Calculated properties

r²SCAN+rVV10 shifted to the HSE06 gap run on Na2SrPuBr8 in P2/m finished: calculated onset above band gap = 0.06 eV, onset of direct absorption at 10 per μm = 3.84 eV, direct absorption at 589 nm = 3.8 per μm, efficiency of an ideal solar cell 0.5 μm thick by direct absorption = 26.2 %
HSE06 run on Tl-2234 (Tl2Ba2Ca3Cu4O12) finished: calculated least direct gap = 0.72 eV
r²SCAN+rVV10 run on BaSrMnTe3 in Pnma finished: quadrupole coupling size (Sr) = 16.8 MHz, highest NQR line (Sr) = 2.65 MHz, field gradient Vzz (Mn) = -1.21 ×10²¹ V/m², field gradient's asymmetry (Mn) = 0.47, quadrupole coupling size (Mn) = 9.66 MHz, highest NQR line (Mn) = 2.78 MHz
r²SCAN run on Sc5Pt2Au in Pbam finished: interband ε2 (0.5 eV) = 60, interband ε2 (0.75 eV) = 42, interband ε2 (1 eV) = 31, interband ε2 (1.25 eV) = 27, interband ε2 (1.5 eV) = 26, interband ε2 (2 eV) = 12